First-principles data

Calculations on a free-standing HfO2 slab (parent phase: polar orthorhombic Pca21, orientation: (110), cation layers: 8) (polar axis ∥ c, adsorbate-free) with r2SCAN+rVV10 (remark: not checked against measurements) yield a ⟨M–O⟩ bond length of 2-coordinated surface O atoms of 2.00 angstrom, an average Bader charge of surface O_2c of -1.26 e, a ⟨M–O⟩ bond length of 3-coordinated surface O atoms of 2.10 angstrom and an average Bader charge of surface O_3c of -1.31 e.
Calculations on a Si atom (bonded to F and 3 C) of intact adsorbed SiMe3F on (0001) face of ruthenium with 25% of its hcp hollows filled by oxygen in a 2×2 superstructure (areal coverage of 0.99 per square nanometer) with r2SCAN ΔSCF on r2SCAN+rVV10 geometries (remark: its lab check passed, but had no case like this; the hole is probably overscreened in this small cell) yield a BE(Si 2p3/2) relative to the Fermi edge with single-line experimental calibration of 101.63 eV.
With r2SCAN-D4/SMD//B3LYP-D4, we obtain for the aqueous cleavage of the Ga-O bond of Ga(OH)2(H2O)-OGa(OH)2(H2O) (a cluster model of Ga2O3) by HCl (3 further explicit waters, etchant at 1 mol/L, its parts already together, a path on which the metal first binds the new group) (remark: this method missed its lab check; the change with temperature is unreliable; the metal has fewer neighbors than in many solids, so may react far more easily than its film; the metal may hold too few waters; ωB97M-V's barriers on metals are below measured ones; forms with a further bridge, which can be much lower, were left out) a log10 of the Eyring rate constant per bond (s⁻¹) at 80 °C and 1 M preassociated etchant of 8.6.
With DFT-r2SCAN, we obtain for an In atom (with a share of the trapped electrons; neighbours O at 2.07, 2.17 and 2.32 Å; nearest metal Zn at 2.65 Å; 2.45 Å from the defect) at interstitial H (charge -1; as a hydroxyl; nearest metals In at 2.4 Å, In at 2.5 Å, In at 2.6 Å, In at 2.9 Å and In at 3.1 Å) in non-crystalline In–Ga–Zn oxide with [In]:[Ga]:[Zn] = 10:1:1 (remark: a learned potential made the glass; it may ionize in a larger cell; metals trap two of the electrons, and in HSE06 such forms are almost never as stable as charge +1) a number of s electrons gained within the atom's sphere on introducing the defect of 0.22.
Calculations on SiH4 adsorbed on amorphous Al2O3 with 7.2 OH/nm² (1.11 nm² surface unit cell) with ωB97M-V//r2SCAN+rVV10 (remark: not checked against measurements; includes a surface proton's move; one patch of a glass that a learned potential made; the slab has a lower form) yield an adsorption energy for molecular (undissociated) adsorption, negative if favourable of -0.51 eV.
Calculations on a C atom (bonded to H and 2 C; one of 3 alike) of intact adsorbed pyridine on bare (-111) surface of monoclinic ZrO2 (areal coverage of 0.75 per square nanometer) with r2SCAN ΔSCF on r2SCAN+rVV10 geometries (remark: its lab check passed, but had no case like this) yield a C 1s binding energy (referenced to the vacuum level of the adsorbate-free surface, calibrated to one measured line) of 290.82 eV.
Calculations on the Si–Si cleavage step in silicon wet etching by aqueous HF/acetic acid (cluster model Si(SiH3)(OH)2-SiH3) (microsolvated by 3 additional H2O, c(preassociated etchant) = 1 mol/L, competing associative path, not the lowest path found) with r2SCAN-D4/SMD//B3LYP-D4 (remark: this method missed its lab check) yield an activation free energy at 25 °C (largest rise from the reactants or any earlier minimum) of 76.1 kJ/mol.
Calculations on the oxidative addition reaction Ru(CO)3 + CH3OH → RuH(CH3O)(CO)3 in the gas phase with ωB97X-D3(BJ) yield a q(Ru) (Hirshfeld, product) of 0.30 e.